Computed values

Q: What does DFT (r2SCAN) give for LaMnN2 (I-42d)?
A: The average volume per atom is 14.0 A^3/atom.

Q: What does r2SCAN+U give for a neutral O vacancy in cubic MnN2O6 (No. 205) (O-rich)?
A: The formation energy is 1.52 eV.

Task: estimate the hybrid DFT (HSE06) result for orthorhombic Ca2In2O5 (No. 46).
Answer: calculated bandgap 2.38 eV

Task: estimate the DFT (r2SCAN) result for monoclinic BeP2 (No. 15).
Answer: modulus of elasticity in shear 78 GPa and E-modulus 183 GPa